Calculations on the S–Cs pair (neutral atoms, isolated) (lowest electronic state found, head-on collision, by centre-of-mass energy) with scalar-relativistic MP2 (remark: not checked against measurements) yield a minimum internuclear distance at a collision energy of 1000 eV of 0.587 Å.

Calculations on Ga₂Cl₆ adsorbed on hydroxylated α-cristobalite SiO₂(101) with 4.9 single Si–OH groups per nm² (coverage 0.61 per nm², intact) with RPBE-D3//r2SCAN+rVV10 (remark: the same calculation in r2SCAN+rVV10 missed its lab check; partly dissociated, with a bond stretched by over 18%) yield a ΔE_ads (negative means binding) of -0.90 eV.

Calculations on one palladium atom on free-standing monolayer 1H-MoS₂ with oxygen in place of one sulfur of the upper face (at the transition state for passing through) with r2SCAN+rVV10 (remark: the spin state depends on the k-mesh; the top is a crossing of two electronic states) yield a m_Hirshfeld(Pd) of 0.15 μ_B and a total magnetisation of 0 μ_B.

Calculations on the gas-phase dissociation Mo(EtCp)2H⁻ → Mo(EtCp)2 + H⁻ with ωB97M-V//ωB97X-D3(BJ) (remark: not checked against measurements) yield a fragmentation energy at 0 K of 2.48 eV.

Calculations on H loss from BH₂N(C(CH₃)(NCH₃))(CH₃)* to give BHN(C(CH₃)(NCH₃))(CH₃)* + H* on the Rh(111) facet with r2SCAN+rVV10//rev-vdW-DF2 (remark: the same calculation in rev-vdW-DF2 missed its lab check; the slab's lower magnetic state isn't used) yield an activation barrier relative to the adsorbed reactant of 0.04 eV and a transition-state energy referenced to the vapor-phase reactant of -3.37 eV.

With r2SCAN with semicore states, we obtain for a Ga atom (bonded to 4 O at 1.82 to 1.96 Å) in a-InGaZnO₄ (low density, 5.24 g/cc) (defect-free, quenched sample 3) (remark: such values missed their lab check; a learned potential made the glass) a ⁷¹Ga quadrupolar coupling constant C_Q of 24.8 MHz.

With DFT (r2SCAN), we obtain for migration of the O interstitial in Al1 C1 Ti2 (P6₃/mmc, no. 194) (at the highest saddle for diffusion in three dimensions, O next to 1 Al and 3 Ti, host C displaced off the lattice sites) a Bader charge on O of -1.54 e and a V_Bader(O) of 11.6 Å^3.

With PBEsol on r2SCAN+rVV10 geometries, we obtain for anatase TiO2 with 1 Zr for Ti in 8 formula units ((001) film at -2% biaxial strain, space group P1, the ideal anatase cell's axes a ≤ b) (remark: not checked against measurements) an average Born effective charge of O along the a axis of -3.21 e, an average Born effective charge of O along the b axis of -3.21 e and a mean oxygen Born dynamical charge along c of -2.72 e.

Calculations on the dissociation of adsorbed AlH(CH₃)₂Cl into adsorbed AlH(CH₃)₂ and Cl on the Al/Sc-terminated Al₃Sc(111) surface with optB88-vdW//rev-vdW-DF2 (remark: this method puts whole depositions too far uphill) yield an energy of reaction with all species adsorbed separately of -0.01 eV.

With rev-vdW-DF2, we obtain for the band of the bend of SiH bonded to three Si (6 modes per cell) at the reacting site after the step Si-H* + MoO2Cl2 → Si-MoO2Cl* + HCl on Si(111) with a full monolayer of H in on-top sites (1.2 nm² cell) (remark: the product may have lower forms) an intensity-weighted harmonic frequency ΣI_iω_i/ΣI_i of 603 cm⁻¹.

With DFT-PBEsol, we obtain for Ga2O3 (C2/m) (β-gallia-type structure, axes b < c < a, β = 104°, in biaxial tension in (001), equal strains in the plane, free along its normal) an average biaxial true stress at 0.8% equibiaxial strain of 2.62 GPa, an average biaxial true stress at 2% equibiaxial strain of 6.49 GPa and an average biaxial true stress at 4% equibiaxial strain of 12.5 GPa.

With r2SCAN with spin–orbit coupling, we obtain for rock-salt HfC (Fm3̄m, no. 225) (r2SCAN structure) a Sharvin conductance per unit area through the (001) plane of 0.236 ×10¹⁵ S/m², a Sharvin conductance per unit area through the (110) plane of 0.248 ×10¹⁵ S/m² and a Sharvin conductance per unit area through the (111) plane of 0.258 ×10¹⁵ S/m².

With DFT (r2SCAN), we obtain for an O atom (bonded to 1 In and 2 Zn at 1.86 to 1.97 Å) in amorphous phase of In-Ga-Zn-O with 1:1:4 cation stoichiometry (defect-free, quenched sample 1) (remark: such values missed their lab check; a learned potential made the glass) a ¹⁷O NMR quadrupolar coupling parameter C_Q of 4.42 MHz and an EFG asymmetry parameter η of 0.46.

With transition-state theory on rev-vdW-DF2//r2SCAN+rVV10 (no better than guessing on published processes), we obtain for the initial uptake of RuO4 after the inhibitor CF3COOH (100 Pa; a full layer wherever it stays) on bare Ru(0001) surface versus a methylated amorphous SiO₂ surface used to model SiOCH, with 2.8 Si-CH₃ and 1.4 OH per nm² (precursor at 10 Pa) (remark: this method missed its lab check on sticking probabilities; first steps on ideal surfaces, not a film's selectivity; one patch of a glass that a learned potential made; the slab may have a lower form; this approach missed its lab check on selectivity) a decadic logarithm of the uptake rate ratio r(Ru(0001))/r(SiOCH) at 150 °C of -26.4.

With scalar-relativistic ωB97M-V, we obtain for the Ar–La pair (neutral atoms, isolated) (lowest electronic state found, classical scattering by the repulsive part of the potential, by centre-of-mass energy) (remark: not checked against measurements) a transport cross section at 100 eV of 4.96 Å², a transport cross section at 300 eV of 2.91 Å², a transport cross section at 1000 eV of 1.43 Å² and a transport cross section at 3000 eV of 0.703 Å².

With PBE0-D3(BJ), we obtain for the gas-phase reaction Hf(iPr)(OMe)3 → Hf(OMe)3 + iPr a d_reactant(Hf-C), leaving ligand of 2.228 Å, a total Wiberg-Mayer bond order to the leaving ligand of 0.79, a reciprocal of the compliance constant of the bond that breaks of 183 N/m, a total Bader charge of the departing ligand in the reactant complex of -0.55 e and an electronic dissociation energy to unrelaxed fragments of 321 kJ/mol.